First-principles data

Q: What does CCSD(T) with measured sublimation enthalpies give for the reaction MoBr4(g) + 2 H2O(g) → Mo(s) + O2(g) + 4 HBr(g)?
A: The reaction enthalpy at 298 K is 4.92 eV.